{"compound": "isolated Li adatom on free-standing 1H-phase monolayer MoS2 with one S vacancy in the top surface, strained biaxially by +2% (tensile)", "system": "adsorbed from above", "method": "r²SCAN+rVV10", "QTAIM charge of Li [e]": 0.91, "Hirshfeld atomic spin moment, Li [μB]": 0.01, "M_tot [μB]": 1, "nearest-neighbor Li–S distance [Å]": 2.59, "nearest-neighbor Li–Mo distance [Å]": 2.95}
{"compound": "(0001) surface of β-Si3N4 terminated by OH (6.0 nm⁻²) and NH (6.0 nm⁻²)", "system": "etch step (*N)SiF3 + HCl(g) → *NH + SiClF3(g) (HCl breaking the last Si-N back bond; once the site has reacted with 2 HF), supercell cross-section 1.50 nm²", "method": "HSE06-D3(BJ)//r²SCAN+rVV10 with a CCSD(T) cluster correction", "remark": "not checked against measurements; the reference surface relaxed to a lower form; the surface is metastable, as it has a lower form", "adsorption energy ΔE_ads of the unreacted species (more negative = more strongly bound) [eV]": -0.43, "energy of the separated products relative to the separated reactants [eV]": -0.15, "reaction energy ΔEr (free reactants to adsorbed products, desorption excluded) [eV]": -0.45, "desorption energy of the gas-phase product [eV]": 0.30}
{"compound": "cyclo[CCH(O)CH2CH2CCHCH2CH2] adsorbed on Ir(111)", "method": "optB88-vdW//rev-vdW-DF2", "remark": "the same calculation in rev-vdW-DF2 missed its lab check", "formation energy relative to H2O(g), CH4(g) and H2(g) [eV]": 6.82}
{"compound": "amorphous InGaZnO4 (cooled at 3 K/ps)", "system": "O atom (bonded to 2 Ga and 1 Zn; 3.81 Å from the defect) at an O vacancy (charge 0; the missing O was bonded to 1 In, 1 Ga and 2 Zn; nearest metals Ga at 1.5 Å, Zn at 1.5 Å, In at 2.2 Å, Zn at 2.5 Å and Zn at 3.6 Å)", "method": "LAK on r²SCAN geometries", "remark": "such values missed their lab check; a learned potential made the glass", "¹⁷O quadrupole coupling constant (C_Q) [MHz]": 4.76}
{"compound": "C", "space_group": "Fd-3m", "system": "S on C's site at the coherent twin boundary on (111), charge 0", "method": "HSE06 on r²SCAN geometries", "remark": "not checked against measurements", "segregation energy at the site closest to the fault plane (negative = bound) [eV]": -0.348}
{"compound": "gaseous GeCl3(dmp)", "system": "name: trichloro(3-dimethylaminopropyl)germane", "method": "r²SCAN-D4//ωB97X-D3(BJ)", "remark": "not checked against measurements", "vertical ionization energy [eV]": 8.58, "adiabatic ionization potential [eV]": 7.57, "adiabatic electron affinity EA_ad [eV]": 1.42, "first VDE of the corresponding monoanion [eV]": 2.79}
{"compound": "Si(100)-(2×1), with one Cl on each dimer atom", "system": "reaction Ge2H6 → GeH2(GeH3)* + H* (opening one of the surface's Si-Si bonds), 1.18 nm² cell", "method": "optB88-vdW//r²SCAN+rVV10", "remark": "r2SCAN+rVV10 missed its lab check on barriers; a lower path may exist", "energy barrier with respect to the adsorbed state [eV]": 2.08, "apparent barrier (transition state vs. separated reactants) [eV]": 1.74}
{"compound": "the aqueous cleavage of the Si-Si bond of Si(SiH3)2(OH)-SiH3 (a cluster model of silicon) by F⁻", "system": "6 further explicit waters, etchant at 1 mol/L, an alternative to the lowest path found, associative path", "method": "r²SCAN-D4/SMD//B3LYP-D4", "remark": "this method missed its lab check", "ΔG‡ at 25 °C (maximum rise in G from the reactants or any prior minimum) [kJ mol⁻¹]": 68.7}
{"compound": "the reaction C2H5* + O* → C2H4* + OH* on Co(0001)", "method": "optB88-vdW//rev-vdW-DF2", "remark": "not checked against measurements", "reaction energy E_rxn, non-interacting separate adsorbates [eV]": -0.03}
{"compound": "amorphous SiO2 with 4.1 OH per nm²", "system": "reaction O-H* + BuCHCH2 → O-(BuCHCH2·H)* (BuCHCH2 = 1-hexene), 1.45 nm² cell, gas at 10 Pa", "method": "transition-state theory on r²SCAN+rVV10", "remark": "this method missed its lab check on sticking probabilities; a higher saddle may lie on the way; an unconfirmed saddle; an upper limit; from a constrained structure, not a true saddle; one patch of a glass that a learned potential made; the product can fall back, so it assumes a further step that takes 1 s; the slab has a lower form", "log10 of the net rate per site in s⁻¹ at 150 °C, for this reaction in the absence of competing ones": -9.3, "log10 of the net rate per site in s⁻¹ at 250 °C, for this reaction in the absence of competing ones": -7.6, "log10 of the net rate per site in s⁻¹ at 350 °C, for this reaction in the absence of competing ones": -6.6, "log10 of the net rate per site in s⁻¹ at 450 °C, for this reaction in the absence of competing ones": -7.1}
{"compound": "Br-covered Ge(111)", "system": "reaction H2(g) + Br* → H* + HBr(g) (exchange with a surface group; the two bonds swap partners) at a surface Ge atom, 1.25 nm² cell", "method": "HSE06-D3(BJ)//r²SCAN+rVV10 with a ωB97M-V cluster correction", "remark": "not checked against measurements; a higher saddle may lie on the way", "activation energy with respect to the adsorbed reactant [eV]": 1.81, "apparent activation energy (TS relative to the separated reactants) [eV]": 2.36, "activation energy of the reverse reaction starting from the adsorbed products [eV]": 1.94, "overall reaction barrier, maximum energy rise from any state to a subsequent state, including product desorption [eV]": 2.36}
{"compound": "ZrF4 in its bulk form", "space_group": "C2/c", "system": "etch reaction ZrF4(s) + TMEDA(g) → ZrF4(TMEDA)(g) (TMEDA = tetramethylethylenediamine)", "method": "RPBE//r²SCAN+rVV10", "remark": "only r2SCAN+rVV10 has a lab check's verdict", "overall energy of reaction per atom etched [eV]": -0.52}
{"compound": "H interstitial in amorphous In-Ga-Zn-O (In:Ga:Zn = 1:1:4)", "system": "156-atom supercell, sample 4", "method": "HSE06 + transition-state theory with r²SCAN prefactors", "remark": "a learned potential made the glass; the activation energy is too high, to judge by measurements", "log₁₀ Dq (cm² s⁻¹), q = +1, at 100 °C": -15.2, "log₁₀ Dq (cm² s⁻¹), q = +1, at 200 °C": -12.3, "log₁₀ Dq (cm² s⁻¹), q = +1, at 300 °C": -10.4, "log₁₀ Dq (cm² s⁻¹), q = +1, at 400 °C": -9.1}
{"compound": "amorphous In-Ga-Zn oxide (In:Ga:Zn = 5:1:6)", "system": "Zn atom (with a share of the trapped electrons; neighbours O at 1.92, 2.03 and 2.11 Å; nearest metal In at 2.56 Å; 1.76 Å from the defect) at an O vacancy holding one H (charge -1; as H on metal; the missing O was bonded to 2 In and 2 Zn; nearest metals Zn at 1.8 Å, In at 2.0 Å, Zn at 2.3 Å, In at 2.7 Å and In at 3.7 Å)", "method": "DFT-r2SCAN", "remark": "a learned potential made the glass; it may ionize in a larger cell; metals trap two of the electrons, and in HSE06 such forms are almost never as stable as charge +1", "s-electron gain inside the atomic sphere vs. the same atom with no defect": 0.08}
{"compound": "tetragonal P42/nmc Hf0.5Zr0.5O2 with Be substituting 3.12% of the cation sites and charge-compensating vacancies on 1.56% of the O sites", "system": "epitaxially strained to the (001) plane of the polar phase at +2% biaxial strain, in its own lowest-energy orientation, single Zr16Hf15BeO63 SQS", "method": "DFT-PBEsol", "remark": "not checked against measurements; the tetragonal cell is distorted, and is tetragonal only on average", "smallest of the three pseudocubic lattice parameters [Å]": 5.110, "intermediate pseudocubic lattice parameter [Å]": 5.133, "long-axis lattice parameter of the pseudocubic cell [Å]": 5.342}
{"compound": "amorphous In-Ga-Zn-O (In:Ga:Zn = 2:2:1)", "system": "Ga atom (bonded to 5 O; 3.23 Å from the defect) at interstitial H (charge +1; as a hydroxyl; nearest metals Zn at 2.3 Å, Zn at 2.5 Å, In at 2.7 Å, Ga at 2.9 Å and Ga at 3.0 Å)", "method": "HSE06 on r²SCAN geometries", "remark": "such values missed their lab check; a learned potential made the glass; includes a lasting rearrangement of the glass", "⁷¹Ga quadrupolar coupling constant C_Q [MHz]": 11.4}